N12 predicts that CaPdAgSi2 [I-4m2] has a density of electronic states g(E) within roughly 0.2 eV on either side of the Fermi level of 0.423 states/eV per atom.

PBEsol gives Cs₂ZrBrCl₅ [Cm, No. 8] an aggregate shear-wave velocity VS of 1.284 km s⁻¹ and a Debye temperature from elastic constants of 135.7 K.

r2SCAN+SOC gives Sn₂PbSi [P6̄m2, No. 187] (in the Sn₂GeSi lattice) a density of electronic states g(E) within roughly 0.2 eV on either side of the Fermi level of 0.178 states/eV per atom.

PET-MAD-S 1.6+D3(BJ) (machine-learned potential) gives indium monoselenide [C2/m, No. 12] ((100) in-plane biaxial strain of +0.75%) (remark: doubtful: it relaxed to a cell whose proportions differ from the given one's by over 8%) a softest optical mode frequency at q = 0 (negative if unstable) of 58.79 cm^-1.